Q: What does r²SCAN+rVV10 give for K2PtBr4 [P4/mmm]?
A: The electron occupation of the 3p subshell per potassium atom is 6.0, the DOS-weighted average of E − E_VBM over occupied K 3p states is -12.75 eV, the electron occupation of the 5d subshell per platinum atom is 8.8, the DOS-weighted average of E − E_VBM over occupied Pt 5d states is -1.57 eV, the electron occupation of the 4p subshell per bromine atom is 5.5 and the DOS-weighted average of E − E_VBM over occupied Br 4p states is -2.44 eV.